First-principles data

[PBEsol] H solute at the Σ9 (221)[11̄0] STGB in bcc Mo, 1.12 solute atoms per nm² (remark: the same calculation in r2SCAN missed its lab check): segregation energy at the most favorable segregation site, referenced to the lowest-energy bulk Mo site (negative means segregation is favorable) = -0.92 eV